Calculated properties

* wurtzite Al0.67Sc0.33N(0001) thin-film capacitor with its top and bottom Al(111) electrodes shorted together, 8 cation planes thick, ordered alloy with zigzag chains of the rarer cation, fcc Al strained to fit the film, abrupt single-domain model, with 1 N added for each outermost cation at its top interface, polarized away from the top interface: r2SCAN+rVV10 (remark: not checked against measurements; an electrode reconstructed) out-of-plane electric field in the film (negative if it opposes the polarization) -2.9 MV/cm
* MFM capacitor at V = 0 (film: Pca21 ZrO2 (001), both electrodes: MoN (0001) with N termination), MFM stack with abrupt interfaces, single-domain FE of 8 cation layers, NiAs-type MoN strained to the FE lattice, P counted from nonpolar cubic fluorite: r2SCAN+rVV10 (remark: not checked against measurements; the electrode is strained by up to 7.6%; an electrode reconstructed) out-of-plane electric field in the film (negative if it opposes the polarization) 8.6 MV/cm